{"formula": "SnCO₃", "sg": "Pnma", "xc": "r2SCAN+rVV10 shifted to the HSE06 gap", "refractive index at long wavelengths": 1.95, "electronic permittivity": 3.81, "refractive index at 589 nm": 2.01, "birefringence at long wavelengths": 0.272, "birefringence at 589 nm": 0.300, "Abbe number": 24}
{"formula": "Y₄N₂Te₃", "sg": "P2₁/c", "xc": "r2SCAN+rVV10 shifted to the HSE06 gap", "refractive index at long wavelengths": 2.70, "electronic permittivity": 7.30, "refractive index at 589 nm": 2.97, "birefringence at long wavelengths": 0.130, "birefringence at 589 nm": 0.207, "onset of direct absorption at 1 per μm [eV]": 2.65}